Crystal & Space group & Functional & Electronic density of states near the Fermi level (within about 0.2 eV) [states/eV per atom] & Hill shear modulus [GPa] & Young's modulus (Voigt–Reuss–Hill average) [GPa] & ν_VRH & Longitudinal sound velocity v_l (polycrystalline) [km/s] & Transverse wave speed c_T in a polycrystalline solid [km/s] \\
\hline
MoAl2 & Cmmm & HSE12s & 0.489 & 91.81 & 230.4 & 0.255 & 7.075 & 4.058 \\